monoclinic hafnium dioxide, fluorine–barium complex (F_i–Ba_Hf), charge 0, spin 1/2, about C1 symmetry, nucleus: Hf with 7 O at 2.05 to 2.26 Å, 2.23 Å from the atom with the most spin
functional: DD-PBE0 on HSE06 geometries
remark: a lower, rearranged state exists; the isotropic part lacks core polarization
¹⁷⁷Hf isotropic hyperfine parameter a_iso: -12.4 MHz
¹⁷⁷Hf dipolar HFC A_dip (A∥ = A_iso + 2A_dip): -0.42 MHz